Simulation summary

Q: What does one-shot HSE06 on r²SCAN+rVV10 orbitals and geometries give for an unsupported (001) nanosheet comprising 6 cationic layers of m-ZrO$_{2}$ (P21/c) (2×1, no adsorbates, 2 La_Zr + 1 V_O / 54 Å², dopants mid-film) (remark: not checked against measurements; the doped film is only metastable)?
A: The reaction energy for La doping that consumes hexagonal La$_{2}$O$_{3}$ and yields monoclinic ZrO$_{2}$ is 0.380 eV per La.